| Crystal | Symmetry | Functional | Remark | Result |
|---|---|---|---|---|
| K2GeP2 | #72 | r2SCAN+rVV10 | - | average surface energy of the equilibrium crystal shape 0.39 J m-2; area fraction of the dominant facet family in the Wulff shape 27 %; Wulff shape flatness 1.16; elongation of the equilibrium crystal shape 1.47; sphericity (Wulff construction) 0.91; E_f of a 5 nm nanoparticle -0.402 eV/atom |
| BeAg24Si7O32 | #146 | r²SCAN | the magnetic order is undecided | largest local moment 0.39 μ_B; saturation magnetization 0.13 T; abs((N_↑ − N_↓)/(N_↑ + N_↓)) at EF 28 %; energy gain of the FM state over the most stable alternative spin configuration 3 meV per magnetic atom |